Co2NbN2 (C2/m) was studied in r2SCAN+rVV10, where its net moment equals 0.00 μB/atom.
Within r2SCAN+rVV10, BiPtO4 (P1) is found to have a density of 10.25 g/cm³, an energy above competing phases of 61 meV/atom, a cohesive energy of 4.29 eV/atom and a states at Fermi level of 0.22 per eV per atom.
Sc2V9O12 (P-3m1) was studied in r2SCAN+U, where its net moment equals 0.00 μB/atom.
Within r2SCAN+U, ScCrF5 (P4/nmm) is found to have a theoretical least direct gap of 1.71 eV.
Within r²SCAN, SrO (Pa-3) is found to have a theoretical band gap of 3.41 eV. As measured, SrO (Fm-3m) has a band gap of 5.7 eV.
Within PBEsol, Co3Cu5 (P4/mmm) (remark: the magnetic order is undecided) is found to have a net moment of 0.60 μB/atom.
Within r²SCAN, L10 NiCu (P4/mmm) is found to have a largest atomic moment of 0.37 μB, a magnetisation of 0.19 T, a size of the spin polarisation at Fermi level of 57 % and a lead of parallel spins over the best other order of 7 meV per magnetic atom.
Within r²SCAN, Hg5W18O54 (P-62m) is found to have a net moment of 0.00 μB/atom.
Within r²SCAN, Cr2FeP3 (P21/c) is found to have a largest atomic moment of 1.85 μB, a magnetisation of 0.80 T, a size of the spin polarisation at Fermi level of 63 % and a lead of parallel spins over the best other order of 9.5 meV per magnetic atom.
Within PBEsol, Lu2Ta5V3Fe20 (I-4m2) is found to have a density of 11.11 g/cm³, an energy above competing phases of 56 meV/atom and a states at Fermi level of 1.46 per eV per atom.
Within r²SCAN, ZnMo2O5 (P3m1) is found to have a volume of 11.0 Å³/atom.
La2Ru3Ge (R-3m) was studied in PBEsol, where its shear modulus equals 33 GPa and its Young's modulus equals 93 GPa.
Within r2SCAN+rVV10, CuPd2F6 (P21/c) is found to have a net moment of 0.00 μB/atom.
Ti2Ni4P3 (P21/m) was studied in r2SCAN+rVV10, where its net moment equals 0.00 μB/atom.
Within r²SCAN, CsTiF3 (P-6m2) is found to have a density of 4.41 g/cm³, an energy above competing phases of 144 meV/atom and a cohesive energy of 4.68 eV/atom.
Within r²SCAN, ScAgSn (F-43m) is found to have a bulk modulus of 85 GPa.
Within the learned potential PET-MAD, at its own relaxed structure and not DFT's, SrSc2O4 (Pmmn) is found to have a volume in a learned potential, at its own relaxed structure of 14.41 Å³ per atom, a formation energy in a learned potential, at its own relaxed structures of -3.620 eV per atom and an energy above rivals in a learned potential, at its own relaxed structures of 46 meV per atom.
Sc4MgMn (F-43m) (double counting: fixed, bands: r2scan, kelvin: 300) was studied in r2SCAN+DMFT at 300 K with a fixed double counting, where its magnetic ions' share of the states at the poorer edge of the gap by DMFT, taken as 0 if there is no gap or a wide band sets it equals 0.00 %.
BeCrN2 (R3m) was studied in r²SCAN, where its energy above competing phases equals 168 meV/atom.
Co2IrSn (F-43m) was studied in r²SCAN, where its net moment equals 0.87 μB/atom.
Within r²SCAN, Ag2IrWO6 (Cmcm) is found to have a net moment of 0.00 μB/atom.
Within r2SCAN+rVV10, TbInSiO5 (P21/c) is found to have an energy of formation of -3.03 eV/atom.
Within r2SCAN+rVV10, TcCCl7 (P-1) is found to have a largest atomic moment of 1.86 μB, a magnetisation of 0.00 T and a lead of parallel spins over the best other order of -3 meV per magnetic atom.
Within r2SCAN+rVV10, the (0001) surface of KNbSe2 (P63/mmc) (another cut) (remark: may be polar) is found to have a surface energy of 1.11 J/m2.
In2GeTe4 (I-4) was studied in the RPA on formation and cohesion (on r2SCAN's orbitals), where its cohesive energy by the RPA equals 2.71 eV per atom and its formation energy by the RPA equals -0.19 eV per atom.
Cd2BeO3 (Cmc21) was studied in HSE06, where its theoretical least direct gap equals 2.41 eV, its density equals 6.47 g/cm³ and its energy above competing phases equals 60 meV/atom.
Within r²SCAN, ordered Mg0.6Cd0.4O (P2/m) is found to have an energy of formation of -2.21 eV/atom.
Within r2SCAN+U+rVV10, FeAl2Br8 (C2/m) is found to have a theoretical band gap of 3.22 eV.
Ca8La4Ni3Ti6N18 (I4/mmm) was studied in PBEsol+DMFT at 600 K with a fixed double counting, where its magnetic ions' share of the states at the poorer edge of the gap by DMFT, taken as 0 if there is no gap or a wide band sets it equals 0.00 %.
Cu2WO6 (P42/mnm) was studied in r²SCAN, where its energy of formation equals -1.27 eV/atom.
Within r²SCAN, the (31-1) Ca2Tc3O8 surface (C2/m) is found to have a surface energy of 1.06 J/m2.
RaRhCuH6 (R3m) was studied in r²SCAN, where its energy of formation equals -0.30 eV/atom.